We ran r2SCAN on r2SCAN+rVV10 geometries on intact adsorbed SiH2(NEt2)2 on a-SiO2 (4.1 OH/nm²) (at a coverage of 0.69/nm²) (remark: one small patch, and a learned potential made the glass; the surface is metastable, as it has a lower form) and found that its vacuum-level shift upon adsorption (vs. the adsorbate-free surface) is -0.28 eV.